| Crystal | Space group | System | Theory | Remark | N(E) within ~0.4 eV of EF [states/eV per atom] |
|---|---|---|---|---|---|
| O4VW | I41md | - | OFR2 | - | 0.367 |
| Ir2Rh | Immm | - | r2SCAN+rVV10 | - | 0.982 |
| Ga2La2Zn | C2/m | neutral Ga self-interstitial, supercell of 30 atoms | r2SCAN | - | 0.569 |
| AuIn2 | Fm-3m | Y substituting for Au, 1 in 8 | r2SCAN | doubtful | 0.340 |